DFT results

Task: estimate the r²SCAN+rVV10 result for Ba4Ti3SnO12 (P63mc).
Answer: density 6.25 g/cm^3, energy relative to the most stable decomposition products 8 meV atom⁻¹ and atomisation energy per atom 6.32 eV atom⁻¹

Q: What does DFT-r2SCAN give for rhombohedral CaYAgS3 (R3m)?
A: The calculated Kane energy E_P of the lowest direct interband transition is 0.00 eV.

Task: estimate the DFT-r2SCAN result for monoclinic NaPtAs (P2_1/c).
Answer: density 7.80 g/cm^3, energy relative to the most stable decomposition products 24 meV atom⁻¹, atomisation energy per atom 3.80 eV atom⁻¹ and DOS at the Fermi level 0.108 per eV per atom

Q: What does DFT-r2SCAN give for tetragonal Au3Cd (I4/mmm) (element: Au)?
A: The average Au 4f7/2 screening shift is 0.08 eV.

Q: What does r²SCAN+rVV10 give for tetragonal BaIn2Te4 (I-4)?
A: The calculated E_g (direct) is 1.64 eV.

Q: What does DFT-r2SCAN give for tetragonal CaSn (P4/mmm)?
A: The net spin moment is 0.00 Bohr magnetons per atom.

Task: estimate the r²SCAN+rVV10 result for monoclinic CdSb7As (Cm).
Answer: cell volume per atom 29.1 Å³/atom

Task: estimate the DFT-r2SCAN result for orthorhombic Bi2SnO5 (Cmc2_1).
Answer: density 8.05 g/cm^3, energy relative to the most stable decomposition products 118 meV atom⁻¹ and atomisation energy per atom 4.16 eV atom⁻¹

Q: What does anisotropic Eliashberg theory in PBEsol give for tetragonal RbAgF3 (I4/mcm)?
A: The T_c (aniso. Eliashberg) is 0.6 K.

Task: estimate the DFT-r2SCAN result for monoclinic MgScAl3SiN6 (P2_1).
Answer: ε_inf 4.60, frequency of the softest optical mode at the Brillouin-zone center 137 cm⁻¹, highest zone-centre phonon wavenumber with the longitudinal-optical (LO) correction 996 cm⁻¹ and average frequency of the IR-active modes 418 cm⁻¹

Q: What does r²SCAN+rVV10 give for hexagonal RbAu2 (P6/mmm)?
A: The minimum plasma energy over polarizations is 1.56 eV, the solar absorption efficiency of a flat surface is 59 %, the −ε_1/ε_2 at 1064 nm is 4.91, the R(1064 nm) is 64 %, the visible light transmittance of a film 10 nm thick is 55 % and the ΔR between polarizations at 1064 nm is 82 points.

Q: What does r²SCAN, of the electrons alone, at long wavelengths give for Tc5ZnGa3Si6 (P-1)?
A: The refractive index is 4.482 and the optical birefringence is 0.372.